Computed values

According to r²SCAN, tetragonal ordered Hf0.5Ti1.5As in #107 (remark: −1.38 eV on another face) has a r²SCAN adsorption energy of H of -0.85 eV.

According to r2SCAN+rVV10, BaAg2GeS4 in I222 (no spin) has a ρ_calc of 4.93 g/cc and an energy of cohesion of 4.04 eV per atom. Measurements on BaAg2GeS4 (tetragonal, I-42m) find a density of 4.898 g/cm³ (calculated from X-ray cell).